Simulation summary

Calculations on a surface Ga atom (bonded to 4 O; 2.0 Å below the surface's top heavy atom; one of 2 alike) of amorphous InGaZnO4 with 6.9 OH per nm² with HSE06 ΔSCF on r²SCAN+rVV10 geometries (remark: its lab check passed, but had no case like this; one small patch, and a learned potential made the glass; the surface is metastable, as it has a lower form; its calibration, in a metal, may not carry over) yield an E_B(Ga 2p3/2) (E_vac = 0, calibrated to one experimental line) of 1122.03 eV. With rev-vdW-DF2//r²SCAN+rVV10, we obtain for the reaction Ru(chd)(CO)3 → Ru(chd)(CO)2* + CO (Ru(chd)(CO)3 = tricarbonyl(1,3-cyclohexadiene)ruthenium) on methylated amorphous SiO2 as a model for SiOCH, with 2.8 Si–CH3 nm⁻² and 1.4 OH nm⁻² (A = 1.45 nm² per cell) (remark: r2SCAN+rVV10 missed its lab check on barriers; one patch of a glass that a learned potential made; the slab may have a lower form) a reaction barrier from the adsorbed state of 1.54 eV and a ΔE‡ relative to the separated reactants of 0.95 eV.